First-principles data

* amorphous-phase In<sub>2</sub>O<sub>3</sub>, O atom (of a hydroxyl; neighbours In at 2.24 Å (which has 6 O), In at 2.26 Å (6 O), In at 2.27 Å (6 O); H at 0.996 Å; 1.0 Å from the defect) at interstitial H (charge -1; as a hydroxyl; nearest metals In at 2.9 Å, In at 2.9 Å, In at 2.9 Å, In at 3.0 Å and In at 3.0 Å): LAK ΔSCF on r2SCAN geometries (remark: a learned potential made the glass; it may ionize in a larger cell; metals trap two of the electrons, and in HSE06 such forms are almost never as stable as charge +1; includes a lasting rearrangement of the glass; without the cell's charged background, about 0.2 eV higher per unit of positive charge) O 1s chemical shift in binding energy, referenced to the average of all O sites in the defect-free film 1.93 eV
* amorphous WO3 with 4.1 OH per nm² (a model of tungsten's native oxide), reaction BuPO3H2 → O2P(OH)Bu* + H* (by O-H scission; BuPO3H2 = butylphosphonic acid), 1.46 nm² cell: r2SCAN+rVV10 (remark: this method missed its lab check on barriers; a lower path may exist; one patch of a glass that a learned potential made) reaction barrier from the adsorbed state 0.42 eV, transition-state energy referenced to the reactants at infinite separation -1.24 eV
* zirconium nitride (space group Fm-3m), free-standing (111) nanofilm (thickness 0.66 nm), 5 atomic layers, both faces Zr-terminated, 300 K, current along [1-21]: r2SCAN (remark: not checked against measurements; magnetic here, unlike the bulk, perhaps spuriously) ballistic-limit G/W (chemical potential shift Δμ = -0.2 eV) 4.60 G₀/nm, ballistic-limit G/W (chemical potential shift Δμ = -0.1 eV) 5.67 G₀/nm, ballistic-limit G/W (chemical potential shift Δμ = +0.1 eV) 3.52 G₀/nm, ballistic-limit G/W (chemical potential shift Δμ = +0.2 eV) 3.75 G₀/nm
* decomposition of adsorbed CCC to adsorbed C2 and adsorbed atomic carbon on Ni/Si-terminated NiSi(111): r2SCAN+rVV10//rev-vdW-DF2 (remark: not checked against measurements; the surface itself rearranges) ΔE of reaction with adsorbates at infinite separation 0.09 eV
* gas-phase reaction Ti(vinyl)(OMe)3 → TiH(OMe)3 + C2H2: transition-state theory on ωB97M-V//PBE0-D3(BJ) (remark: not checked against measurements) log10 of the first-order rate coefficient at the high-pressure limit, in s⁻¹, at 200 °C -9.5, log10 of the first-order rate coefficient at the high-pressure limit, in s⁻¹, at 300 °C -5.5, log10 of the first-order rate coefficient at the high-pressure limit, in s⁻¹, at 400 °C -2.6
* a free-standing (010) film of 2 cation layers cut from polar orthorhombic (Pca21) Hf0.5Zr0.5O2, polar axis c, Hf and Zr in alternate planes, bare: one-shot HSE06 on r2SCAN+rVV10 orbitals and geometries (remark: not checked against measurements) energy of the uncleaved crystal above the bulk monoclinic phase (space group P21/c) 66.1 meV per cation
* 4H-SiC(0001), with one H on each top Si atom, etch step (*C)3SiH + HF(g) + HF(g) → (*C)3SiF + HF(g) + H2(g) (HF replacing H, with a second HF as the proton's relay), 0.98 nm² cell: transition-state theory on rev-vdW-DF2//r2SCAN+rVV10 (remark: r2SCAN+rVV10 missed its lab check on barriers; on the hexagonally stacked one of this polytype's two terraces) log10(k/s⁻¹) for barrier crossing from the adsorbed state at 25 °C -12.2, log10(k/s⁻¹) for barrier crossing from the adsorbed state at 250 °C -2.5, log10(k/s⁻¹) for barrier crossing from the adsorbed state at 600 °C 2.5
* dissociation of SiIOC(CH<sub>3</sub>)(CHC(CH<sub>3</sub>)(O))* into acac* and SiI* on Si-terminated PtSi(011) (b < a < c setting), acac: acetylacetonate: optB88-vdW//rev-vdW-DF2 (remark: not checked against measurements) ΔE of reaction with adsorbates at infinite separation 0.63 eV
* surface reaction Al(C<sub>2</sub>H<sub>5</sub>)<sub>2</sub>(CH<sub>3</sub>)_ads → Al(C<sub>2</sub>H<sub>5</sub>)<sub>2</sub>_ads + CH<sub>3</sub>_ads on Al<sub>3</sub>Ta(110), Al termination: rev-vdW-DF2 (remark: this method missed its lab check; no saddle, as the path falls straight to the products; the top lies below the separated reactants or products) maximum energy along the proposed reaction path, relative to the adsorbed reactant 0.06 eV, maximum energy along the proposed reaction path, relative to the gas-phase reactant -1.29 eV
* SnO<sub>2</sub> (P42/mnm) doped on the Sn site at an atomic ratio Ta/(Ta+Sn) of 4.17% (1.1×10²¹ cm⁻³), periodic array of neutral dopants, at the undoped r2SCAN lattice, no spin-orbit coupling: HSE06 on r2SCAN geometries (remark: not checked against measurements) impurity scattering potential for electrons (rms matrix element times cell volume) at q = 0.65 Å⁻¹ and 1.50 eV from the conduction band edge 72 eV Å³
* the reaction Hf(N(CH3)2)(NH2)* → Hf(N(CH3)2)(NH)* + H* on Hf/N-terminated HfN(100): harmonic transition-state theory on RPBE//rev-vdW-DF2 (remark: the program warned about an electronic state; the barrier may be too low, as DFT didn't follow the whole path) log10 of the forward rate constant in s⁻¹ at 200 °C 5.2, log10 of the forward rate constant in s⁻¹ at 300 °C 6.6, log10 of the forward rate constant in s⁻¹ at 400 °C 7.5, lg(k<sub>rev</sub>/s⁻¹) at 300 °C, site-normalised, unit coverages 1.7
* HfSiO4 (space group I41/amd), interstitial H next to interstitial H, charge 0, C2 symmetry, local vibrational mode: the 2nd highest of 2, mainly a rattling of the whole H2 molecule: r2SCAN modal KE fraction on the other defect H 0.47, mode kinetic energy fraction on one of the two defect H atoms 0.46, angle between the c axis and the displacement of the other of the two H atoms in the defect 85 degrees